DFT results

Formula, Space group, Case, Functional, Remark, Result
Nb6CdIn, Pm-3, -, DFT-LDA, -, DOS within ~0.4 eV of EF 1.306 states/eV per atom
Si₂CGe, Pmm2, -, DFT (PBEsol), -, DOS within ~0.4 eV of EF 0.136 states/eV per atom
ordered NbWSe₂.₅Te₁.₅, P3m1, -, rev-vdW-DF2, -, DOS within ~0.4 eV of EF 0.436 states/eV per atom
Sr₃Ca₄, Cm, -, DFT (PBEsol), -, DOS within ~0.4 eV of EF 1.190 states/eV per atom
Zr₄C₃N, R3̄m, "S substitutional on N (S_N), 1 in every 4 substituted", DFT (PBE), -, DOS within ~0.4 eV of EF 0.193 states/eV per atom
Co₃NiAl₄, Im3̄m, -, DFT (PBE), -, DOS within ~0.4 eV of EF 0.522 states/eV per atom; spin polarization around the Fermi energy 18.10 %; maximum atom-resolved spin moment 0.320 Bohr magnetons
SnSi5, P-3m1, "P substituting for Si (site 3 of 5), 2.5% P", DFT-LDA, -, DOS within ~0.4 eV of EF 0.133 states/eV per atom
NbW₂Mo, P2/m, "Hf substitutional on Nb (Hf_Nb), 12.5% Hf-doped, at a (001) biaxial strain of +1% (ordered structure's axes)", DFT (PBEsol), -, DOS within ~0.4 eV of EF 0.469 states/eV per atom
hexagonal Laves phase YOs₂, -, "Hf substitutional on Y (Hf_Y), 1 in every 12 substituted", DFT (PBEsol), -, DOS within ~0.4 eV of EF 0.925 states/eV per atom
Ti₃Al₅, Pmmm, "neutral vacant Ti site (Vac_Ti) (next to 10 Al and 2 Ti), supercell size: 32 atoms", DFT (PBE), -, DOS within ~0.4 eV of EF 0.623 states/eV per atom
3R-NbS₂, R3m, "Cl substitutional on S (Cl_S) (site 1 of 2), with 12.5% chlorine", DFT (PBE), -, DOS within ~0.4 eV of EF 0.514 states/eV per atom
Pb₃Si₂C₃, -, "neutral vacant C site (Vac_C) (site 2 of 3) in a sheet, supercell size: 32 atoms", DFT (PBE), doubtful, DOS within ~0.4 eV of EF 0.268 states/eV per atom
LaY₂, P6̄m2, "Ca substitutional on Y (Ca_Y) (next to 12 Y), with 25% calcium", PBE+SOC, -, DOS within ~0.4 eV of EF 1.679 states/eV per atom
CuIn₅O₈, F4̄3m, "neutral vacant O site (Vac_O) (next to 4 In), supercell size: 28 atoms", PBEsol+D3(BJ), -, DOS within ~0.4 eV of EF 0.276 states/eV per atom
C15 KBi₂, -, -, DFT (PBEsol), "doubtful: the k-mesh, or the interpolation on it, may be too coarse", DOS within ~0.4 eV of EF 0.280 states/eV per atom
Na₄RuPtSb₄, P1̄, "neutral vacant Sb site (Vac_Sb), supercell size: 30 atoms", revTPSS, -, DOS within ~0.4 eV of EF 0.490 states/eV per atom
Ge₂SiC, Pmn2₁, "neutral vacant C site (Vac_C), supercell size: 32 atoms", DFT (PBEsol), -, DOS within ~0.4 eV of EF 0.292 states/eV per atom
ordered Sn₀.₂₅Si₀.₇₅, R3̄m, "neutral vacant Si site (Vac_Si) (next to 1 Si and 3 Sn), supercell size: 32 atoms", WC, -, DOS within ~0.4 eV of EF 0.178 states/eV per atom
SrPbGe₂O₆, P4/mmm, -, vdW-DF-cx, "doubtful: the average over energy may be far from the value at the Fermi level itself, and can even change the other way", DOS within ~0.4 eV of EF 0.024 states/eV per atom
Ag, Fm-3m, "Zn substituting for Ag, 1 in 27", WC, -, DOS within ~0.4 eV of EF 0.251 states/eV per atom
ordered Hf₀.₅Ti₀.₅N, Pmmn, "neutral vacant Hf site (Vac_Hf), supercell size: 32 atoms", DFT (PBEsol), -, DOS within ~0.4 eV of EF 0.363 states/eV per atom
ScAgSn, P-62m, -, r2SCAN meta-GGA, -, DOS within ~0.4 eV of EF 0.254 states/eV per atom
MoB₂, P6₃/mmc, "neutral vacant B site (Vac_B) (site 3 of 3), supercell size: 48 atoms", DFT-LDA, -, DOS within ~0.4 eV of EF 0.300 states/eV per atom
In3NAsSb, Cm, -, vdW-DF, -, DOS within ~0.4 eV of EF 0.228 states/eV per atom